Calculated properties

Crystal	Space group	System	Theory	Remark	Result
HfV	R-3m	-	DFT (PBEsol)	-	density 10.91 g/cm³; mean distance to the nearest neighbour 2.868 Å; lattice constant a 2.958 Å; lattice constant c 13.82 Å; mean distance from the Hf site to its 12 nearest neighbours 2.913 Å
alpha-quartz SiO2	-	-	DFT-LDA	doubtful: it includes the strain energy of another functional's geometry	energy relative to the P6222 structure -11.41 meV/atom
trigonal CaZn2O3	#156	-	DFT (PBEsol)	-	hole mass (harmonic mean over directions) 1.026 m_e
tetragonal BaTiO3	#99	+2.4% (100) biaxial strain	rigid-ion Morse (force field)	doubtful	energy relative to the unstrained cell 8.915 meV/atom; mean in-plane stress, positive in tension 4.477 GPa
tetragonal BaCaSn2O6	#123	-	DFT (r2SCAN)	without LO-TO splitting	highest zone-center phonon 808 cm⁻¹
cubic Sn4C3Ge	#215	-	MACE-MPA-0 (machine-learned potential)	-	lowest optical phonon at the zone centre (negative if imaginary) 94.55 cm⁻¹
trigonal CdHgSSe	#156	-	DFT (PBE)	-	elastic constant C44 12.58 GPa; Poisson's ratio (Hill average) 0.359; longitudinal speed of sound in a polycrystal 3.286 km/s; transverse speed of sound in a polycrystal 1.543 km/s; elastic Debye temperature 169.6 K
hexagonal Li6CuGa	#187	-	DFT (PBEsol)	-	volume 15.4 Å³ per atom
Fe2PtNi9	P4/mmm	+2% biaxial strain in the (001) plane	vdW-DF-C09	-	density of states within about 0.4 eV of the Fermi level 1.073 states/eV per atom; spin polarisation near the Fermi level -49.98 %; largest spin moment on one atom 2.745 μB
orthorhombic ordered Hf0.5Ti1.5N	#31	-1.2% (001) biaxial strain	DFT (r2SCAN)	-	lattice constant a 3.047 Å; lattice constant b 9.953 Å; lattice constant c 5.109 Å; density 7.504 g/cm³; mean distance to the nearest neighbour 2.094 Å; shortest distance from Ti to its first shell of neighbours 2.074 Å
orthorhombic Rb6SbPTe8	#38	-	DFT (r2SCAN)	-	density 4.054 g/cm³; mean distance to the nearest neighbour 2.975 Å; lattice constant a 13.20 Å; lattice constant b 11.79 Å; lattice constant c 8.880 Å; mean distance from the Rb site to its first shell of neighbours 4.172 Å
CdHgZn2Te4	R3m	+0.75% biaxial strain in the (0001) plane	Stillinger-Weber (force field)	-	volume 31.2 Å³ per atom